ScGe on Si(110) / r2SCAN with HSE06 band edges / electron barrier: 0.272 eV / hole barrier: 0.847 eV
Fm-3m CaF₂(110)/Cmcm CaPtO₃(110) / r2SCAN+rVV10 / work of separation: 1.11 J/m² / shortest distance across: 2.35 Å / interface dipole: -0.998 eV
Cmce Ga(111)/F-43m BeSe(110) / r2SCAN+rVV10 / shortest distance across: 2.25 Å / interface dipole: -0.0452 eV
orthorhombic ScTi₃V₄W₄B₈C₄ (space group #25) / r2SCAN / work of adhesion to MgO(001) by r2SCAN: 2.15 J/m²
Fm-3m LiCl(100) on P42/mnm MnF2(100) / r2SCAN+rVV10 / work of separation: 0.329 J/m² / shortest distance across: 1.89 Å / interface dipole: -0.747 eV
Os(0001)/N-terminated MoN(11−20) / r2SCAN+rVV10 / work of separation: 3.31 J/m² / work of adhesion (at most twice the metal's surface energy): 3.31 J/m² / contact angle: 95.2 degrees / spacing: 0.864 Å
R-3m Pt₃Te₄(0001)/Fm-3m LiH(100) / r2SCAN+rVV10 (remark: this method failed a lab check: work of separation) / work of separation: 0.291 J/m²
P6₃mc AlN(10-10)/P-3c1 Mg₄Ta₂O₉(0001) heterointerface / r2SCAN+rVV10 with HSE06 band edges / valence offset (film less substrate): 1.95 eV / conduction offset (film less substrate): 1.71 eV
Pm-3m LaB₆(111)/Fm-3m YB₁₂(111) / r2SCAN+rVV10 / shortest distance across: 1.71 Å
I4/mmm NbGa₃(101)/P6₃/mmc BN(0001) / r2SCAN+rVV10 / shortest distance across: 3.30 Å / interface dipole: 0.504 eV
Im-3m W(110)/Fm-3m Cu(110), fit 2 / r2SCAN+rVV10 / work of separation: 4.25 J/m² / shortest distance across: 2.54 Å / contact potential: 0.528 eV
Ag in contact with CdSe(0001) / r2SCAN with HSE06 band edges (remark: this method failed a lab check: a barrier's change between two contacts on one III–V crystal; this method failed a lab check: a barrier's change between two nitrides or other such compounds on Si or Ge) / electron barrier: 0.332 eV / hole barrier: 1.08 eV [expt.: Ag on CdSe: Schottky barrier for electrons = 0.43 eV (vacuum-cleaved, photoresponse)]
Pmc2₁ AlGaN₂(100) [wurtzite (11-20)] with a P4₂/mnm TaO₂(100) overlayer / r2SCAN+rVV10 with HSE06 band edges (remark: this method failed a lab check: a barrier's change between two metals on one substrate) / electron barrier: 1.31 eV / hole barrier: 3.08 eV
P4₂/mnm MgF₂(110)/R-3m CuInO₂(01-12) heterointerface / r2SCAN+rVV10 with HSE06 band edges / valence offset (film less substrate): -5.09 eV / conduction offset (film less substrate): 2.85 eV
Fm-3m AgCl(100)/Fm-3m NaCl(100) / r2SCAN+rVV10 / work of separation: 0.634 J/m² / shortest distance across: 2.75 Å / interface dipole: 0.655 eV
F-43m ZnS(110) with a P-6m2 MoP(10-10) overlayer / r2SCAN+rVV10 with HSE06 band edges (remark: this method failed a lab check: a barrier's change between two metals on one substrate) / electron barrier: 1.59 eV / hole barrier: 1.81 eV